Computed values

PBEsol predicts that Sc4Ti2Zn7 (R3m) has a density of states within about 0.4 eV of the Fermi level of 1.046 states/eV per atom, a spin polarisation near the Fermi level of 5.35 %, a largest spin moment on one atom of 1.228 μB and an energy of mixing from Sc6Zn7 and Ti6Zn7 in the R-3m structure of 43.99 meV/atom.